Calculated properties

| crystal | method | remark | result |
|---|---|---|---|
| MnPt(001)/Ba2ZrO4(001) interface | r2SCAN+rVV10 | - | shortest distance across the interface 3.25 angstrom; interface dipole potential 1.82 eV |
| AlInAs2(100) [zincblende (110)]/BaZrO3(110) interface | r2SCAN+rVV10 | - | work of separation (WoS) 1.76 J/m²; shortest distance across the interface 1.80 angstrom; interface dipole potential 1.95 eV |
| ML WSi2N4/Ni(100) interface | r2SCAN+rVV10 with HSE06 band edges | this method failed a lab check: a barrier's change between two contacts, against spectra | Schottky barrier height for electrons 0.360 eV; Schottky barrier height for holes 2.33 eV |
| cubic SrZrO3(110)/RbBr(110) interface | r2SCAN+rVV10 with HSE06 band edges | - | valence band offset of SrZrO3 with respect to RbBr 0.415 eV; conduction band offset of SrZrO3 with respect to RbBr -0.0961 eV |
| Re(0001) on MoN-ended MoN(11−20) (δ-MoN structure) | r2SCAN+rVV10 | - | interfacial cleavage energy 4.38 J/m²; metal–substrate work of adhesion Wa (not exceeding 2σ_metal) 4.38 J/m²; Young–Dupré contact angle 68.6 deg; metal–substrate distance 1.99 angstrom |
| Ag3PS4(110)/RbYS2(10-11) interface | r2SCAN+rVV10 with HSE06 band edges | - | valence band offset of Ag3PS4 with respect to RbYS2 0.763 eV; conduction band offset of Ag3PS4 with respect to RbYS2 -0.162 eV |
| KTaO3/SrHfO3 heterojunction (substrate: KTaO3(001)) | a dielectric-dependent hybrid + SOC | this method failed a lab check: barrier for electrons | conduction band offset of SrHfO3 with respect to KTaO3 2.37 eV |
| orthorhombic BiVO4(010)/Ta3N5(110) interface | r2SCAN+rVV10 | - | work of separation (WoS) 1.09 J/m²; shortest distance across the interface 1.96 angstrom; interface dipole potential 0.238 eV |